Computed values

r2SCAN meta-GGA run on BaO6Os2Sr (#123) finished: maximum atomic magnetic moment μ_max = 0.83 μ_B, μ_0M = 0.00 T, spin polarization ratio at the Fermi energy (absolute value) = 0.0 %, energy change from FM to the most stable non-FM ordering = -18 meV per magnetic atom
DFT (PBE) run on FeNi (Pm-3m) finished: maximum atomic magnetic moment μ_max = 2.81 μ_B, μ_0M = 1.76 T, spin polarization ratio at the Fermi energy (absolute value) = 79 %, energy change from FM to the most stable non-FM ordering = 28 meV per magnetic atom; vs lab value: Fe0.5Ni0.5 (alloy, Fm-3m): ordered moment = 2.6 μB (for Fe, neutron diffraction and magnetometry); FeNi (Fm-3m): saturation magnetisation = 1.6 T (nominal composition, typical value)
r2SCAN meta-GGA run on Fe4NbTi (#216) finished: maximum atomic magnetic moment μ_max = 2.44 μ_B, μ_0M = 1.05 T, spin polarization ratio at the Fermi energy (absolute value) = 3 %
DFT (PBE) run on AsAuBaEu (#216) finished: maximum atomic magnetic moment μ_max = 6.86 μ_B, μ_0M = 0.70 T, spin polarization ratio at the Fermi energy (absolute value) = 87 %, energy change from FM to the most stable non-FM ordering = 9 meV per magnetic atom
r2SCAN meta-GGA run on Ni4O5 (I4/m) finished: maximum atomic magnetic moment μ_max = 1.27 μ_B, μ_0M = 0.00 T, spin polarization ratio at the Fermi energy (absolute value) = 0.0 %, energy change from FM to the most stable non-FM ordering = -54.7 meV per magnetic atom
r2SCAN meta-GGA run on B2Co4Hf2NiTi (#127) finished: maximum atomic magnetic moment μ_max = 1.04 μ_B, μ_0M = 0.32 T, spin polarization ratio at the Fermi energy (absolute value) = 76 %, energy change from FM to the most stable non-FM ordering = 18 meV per magnetic atom
r2SCAN+U run on Ba4Co2O11Sc2 (#8) finished: maximum atomic magnetic moment μ_max = 2.93 μ_B, μ_0M = 0.00 T, energy change from FM to the most stable non-FM ordering = -8 meV per magnetic atom
r2SCAN meta-GGA run on LiCrVO3 (Imm2) finished: maximum atomic magnetic moment μ_max = 2.52 μ_B, μ_0M = 0.11 T, spin polarization ratio at the Fermi energy (absolute value) = 19 %, energy change from FM to the most stable non-FM ordering = -191 meV per magnetic atom
r2SCAN+rVV10 run on La2NiCrO6 (P63/mmc) finished: maximum atomic magnetic moment μ_max = 2.13 μ_B, μ_0M = 0.38 T, spin polarization ratio at the Fermi energy (absolute value) = 100 %, energy change from FM to the most stable non-FM ordering = 33.7 meV per magnetic atom
DFT (PBE) run on Cs2MnS2 (Ibam) finished: maximum atomic magnetic moment μ_max = 3.83 μ_B, μ_0M = 0.00 T, energy change from FM to the most stable non-FM ordering = -243 meV per magnetic atom
r2SCAN meta-GGA run on CrCs2F6V (#139) finished: maximum atomic magnetic moment μ_max = 3.07 μ_B, μ_0M = 0.00 T, energy change from FM to the most stable non-FM ordering = -27 meV per magnetic atom
r2SCAN meta-GGA run on LiFe2F6 (P321) (remark: the magnetic order is undecided) finished: maximum atomic magnetic moment μ_max = 3.77 μ_B, μ_0M = 0.70 T, spin polarization ratio at the Fermi energy (absolute value) = 1 %, energy change from FM to the most stable non-FM ordering = -8 meV per magnetic atom